{"compound": "Rh₂CaBaGe₂", "space_group": "P4mm", "method": "r2SCAN meta-GGA", "D(E) averaged from about 0.2 eV below to about 0.2 eV above EF [states/eV per atom]": 0.507, "direction-averaged ωp [eV]": 2.887, "basal-plane Drude plasma energy ħω_p [eV]": 2.699, "ωp ∥ c [eV]": 3.231, "⟨ρλ⟩ (orientational average) [10⁻¹⁶ Ω m²]": 26.11, "resistivity–mean free path product in the basal plane [10⁻¹⁶ Ω m²]": 29.87}
{"compound": "HfNbInC", "space_group": "P-3m1", "method": "DFT (PBEsol)", "D(E) averaged from about 0.2 eV below to about 0.2 eV above EF [states/eV per atom]": 0.272, "isotropic shear modulus μ (Hill approximation) [GPa]": 106.0, "Hill Young's modulus EH [GPa]": 259.5, "elastic modulus C11 [GPa]": 308.8, "elastic modulus C12 [GPa]": 79.40, "elastic modulus C13 [GPa]": 89.72}